DFT results

| Compound | Symmetry | System | Theory | Result |
|---|---|---|---|---|
| Sc₄BiS₂ | P2₁/m | neutral Bi-on-Sc antisite defect (4-fold site), 28 atoms per supercell, pure elements as reference | PBEsol | energy of formation 3.6 eV |
| La2C2O | - | (010) film, about 9 Å thick (on the ordered crystal's own axes), with N for the outermost C | PBEsol | workfunction 1.8 eV |
| Ru₂PtAg | Cm | - | r2SCAN+D3(BJ) | D(E) averaged from about 0.4 eV below to about 0.4 eV above EF 0.827 states/eV per atom |
| K₂Ag₂GeS₄(0 0 1) surface | Fddd | slab thickness = 20.7 Å | LDA | ionisation energy 5.2 eV |